Computed values

At the HSE06 level, Ruddlesden-Popper SrHo₂Al₂O₇ (remark: without spin-orbit coupling) shows a smallest HSE06 direct gap between the first and second conduction bands near the band edge (up to 5 eV) of 0.62 eV.

At the HSE06 level, 6H-SiC [P63mc] shows a smallest HSE06 direct gap between the first and second conduction bands near the band edge (up to 5 eV) of 0.00 eV.